Computed values

MgTa2S4 [#44], at 16 GPa | TPSSh | calculated energy gap: 0.60 eV
B19 TiAu [#51], +1.5% uniaxial strain along [010], other dimensions held | TASK | calculated energy gap: 0.00 eV
Ti3NbN2 [#74] | GGA-PBEsol | calculated energy gap: 0.00 eV
Hf2Zr2RuRh3 [Pm], Amm2 order with 20% unlike pairs | HSE | calculated energy gap: 0.00 eV